* orthorhombic YTlBr<sub>4</sub> (010) surface in Cmmm, 20.9 Å film: PBEsol mean nearest-neighbour distance 2.834 angstrom, height difference between the highest and lowest nuclei in the film 19.47 angstrom, min. internuclear distance 2.716 angstrom